Calculated properties

compound	system	theory	result
first transition structure for aqueous HF scission of the Si-Si bond of the silicon cluster model SiF₃-Si(OH)₃	3 further explicit waters, etchant at 1 mol/L, associative path; at this point: Si-F forms, Si-O forms and H transfer	ωB97M-V/SMD//B3LYP-D4	Si-Si Wiberg bond order (bond to the leaving group) 0.81; intrinsic atomic orbital charge on the central Si 1.55 e; intrinsic atomic orbital charge on the leaving Si 1.47 e
first transition state in the aqueous oxidation of the Si-Si bond of Si(OH)3-Si(SiH3)2GeH3 (a cluster model of SiGe) by H2O2	3 further explicit waters, etchant at 1 mol/L, multistep oxidation; at this point: Si-O forms and H transfer	ωB97M-V/SMD//B3LYP-D4	Si-Si Wiberg bond order (bond to the leaving group) 0.82; intrinsic atomic orbital charge on the central Si 1.55 e; intrinsic atomic orbital charge on the leaving Si -0.24 e; Si-O Wiberg bond order (forming bond) 0.35
TS2 of Si–Si bond oxidation by HO₂⁻(aq), Si(OH)₃–Si(SiH₃)₃ silicon model cluster	3 further explicit waters, etchant at 1 mol/L, multistep oxidation; at this point: Si-O forms, Si-Si breaks, O-O breaks and H transfer	ωB97M-V/SMD//B3LYP-D4	Si-Si Wiberg bond order (bond to the leaving group) 0.55; intrinsic atomic orbital charge on the central Si 1.68 e; intrinsic atomic orbital charge on the leaving Si -0.26 e
first transition state in the aqueous cleavage of the Si-Si bond of Si(OH)3-SiH2CH3 (a cluster model of carbon-doped silicon) by HF2⁻	3 further explicit waters, etchant at 1 mol/L, associative path; at this point: Si-F forms and H transfer	ωB97M-V/SMD//B3LYP-D4	Si-Si Wiberg bond order (bond to the leaving group) 0.90; intrinsic atomic orbital charge on the central Si 1.51 e; intrinsic atomic orbital charge on the leaving Si 0.57 e; Si-F Wiberg bond order (forming bond) 0.16
the second transition state in the aqueous cleavage of the Si-Si bond of SiH2(SiH3)-SiH3 (a cluster model of silicon) by OH⁻	1 further explicit water, etchant at 1 mol/L, associative path; at this point: Si-Si breaks	ωB97M-V/SMD//B3LYP-D4	Si-Si Wiberg bond order (bond to the leaving group) 0.43; intrinsic atomic orbital charge on the central Si 0.70 e; intrinsic atomic orbital charge on the leaving Si -0.10 e
the transition state in the aqueous cleavage of the Si-Si bond of Si(OH)-Si at a corner of a ten-atom cage cut from silicon and capped with H, as on a (111) face (a cluster model of silicon) by acid hydrolysis with H3O⁺	3 further explicit waters, etchant at 1 mol/L, direct path with no adduct; at this point: Si-O forms, Si-Si breaks and 3 H transfers	ωB97M-V/SMD//B3LYP-D4	Si-Si Wiberg bond order (bond to the leaving group) 0.06; intrinsic atomic orbital charge on the central Si 1.04 e; intrinsic atomic orbital charge on the leaving Si -0.31 e; Si-O Wiberg bond order (forming bond) 0.71
the transition state in the aqueous oxidation of the Si-Si bond of SiH(SiH3)2-SiH3 (a cluster model of silicon) by H2O2 with HCl	3 further explicit waters, etchant at 1 mol/L, its parts already together, one-step oxidation; at this point: 2 Si-O bonds form, Si-Si breaks, O-O breaks and 2 H transfers	ωB97M-V/SMD//B3LYP-D4	Si-Si Wiberg bond order (bond to the leaving group) 0.72; intrinsic atomic orbital charge on the central Si -0.02 e; intrinsic atomic orbital charge on the leaving Si 0.65 e; Si-O Wiberg bond order (forming bond) 0.16
TS1 of aqueous Si-Si oxidation by HO₂⁻ in the Si cluster model SiF₃-SiH₃	3 further explicit waters, etchant at 1 mol/L, multistep oxidation; at this point: Si-O forms and 2 H transfers	ωB97M-V/SMD//B3LYP-D4	Si-Si Wiberg bond order (bond to the leaving group) 0.93; intrinsic atomic orbital charge on the central Si 1.63 e; intrinsic atomic orbital charge on the leaving Si 0.35 e; Si-O Wiberg bond order (forming bond) 0.22
first transition state in the aqueous cleavage of the Si-Si bond of SiHF-Si on an edge of a ten-atom cage cut from silicon and capped with H, as on a (100) face (a cluster model of silicon) by HF with H3O⁺	3 further explicit waters, etchant at 1 mol/L, its parts already together, associative path; at this point: Si-F forms and H transfer	ωB97M-V/SMD//B3LYP-D4	Si-Si Wiberg bond order (bond to the leaving group) 0.96; intrinsic atomic orbital charge on the central Si 0.75 e; intrinsic atomic orbital charge on the leaving Si 0.01 e; Si-F Wiberg bond order (forming bond) 0.21
the first transition state in the aqueous cleavage of the Si-Si bond of Si(OH)3-SiH2CH3 (a cluster model of carbon-doped silicon) by HF	3 further explicit waters, etchant at 1 mol/L, associative path; at this point: Si-F forms	ωB97M-V/SMD//B3LYP-D4	Si-Si Wiberg bond order (bond to the leaving group) 0.89; intrinsic atomic orbital charge on the central Si 1.52 e; intrinsic atomic orbital charge on the leaving Si 0.55 e; Si-F Wiberg bond order (forming bond) 0.24
second intermediate in the aqueous cleavage of the Si-Si bond of SiF3-Si(SiH3)(GeH3)2 (a cluster model of SiGe) by F⁻	3 further explicit waters, etchant at 1 mol/L, associative path; at this point: adduct	ωB97M-V/SMD//B3LYP-D4	Si-Si Wiberg bond order (bond to the leaving group) 0.74; intrinsic atomic orbital charge on the central Si 1.75 e; intrinsic atomic orbital charge on the leaving Si -0.20 e; Si-O Wiberg bond order (new bond) 0.34
second intermediate (Int2) in aqueous F⁻ cleavage of the Si-Si bond in the SiF₃-SiH₂SiH₃ silicon cluster model	3 further explicit waters, etchant at 1 mol/L, associative path; at this point: adduct	ωB97M-V/SMD//B3LYP-D4	Si-Si Wiberg bond order (bond to the leaving group) 0.81; intrinsic atomic orbital charge on the central Si 1.70 e; intrinsic atomic orbital charge on the leaving Si 0.04 e; Si-O Wiberg bond order (new bond) 0.34